{"formula": "GeBr4", "sg": "P-43m", "case": "+4.5% biaxial strain in the (001) plane, other dimensions held", "xc": "LDA", "electron band mass [m_e]": 0.42}
{"formula": "Mg6ZnS7", "sg": "R-3m", "case": "+1% axial strain in the [0001] direction", "xc": "r²SCAN+D3(BJ)", "electron band mass [m_e]": 0.43}
{"formula": "copper(I) chromite", "sg": "C2/m", "case": "(001) in-plane biaxial strain of +0.5%", "xc": "PBEsol", "electron band mass [m_e]": 0.89}
{"formula": "HfGe2Si3N8", "sg": "Pm", "case": "+1.6% biaxial strain in the (100) plane, other dimensions held", "xc": "r2SCAN", "electron band mass [m_e]": 0.38}